crystal; space group; system; method; result
Al₂CTe; R3m, #160; neutral Te self-interstitial, 28-atom simulation cell, with respect to the elemental phases; MACE-MPA-0+D3(BJ) (machine-learned potential); formation energy 1.76 eV
In₆Au₆ZrHf₃; I4̄2m, #121; -; r²SCAN; formation enthalpy -0.33 eV/atom